First-principles data

HSE06 gives NaGe2N3 [Cmc21] a largest eigenvalue of the κl tensor at 300 K (HSE06 + BTE) of 34.15 W/(m·K). HSE06 gives MgCd3Se4 [I-42m] a largest eigenvalue of the κl tensor at 300 K (HSE06 + BTE) of 6.11 W/(m·K).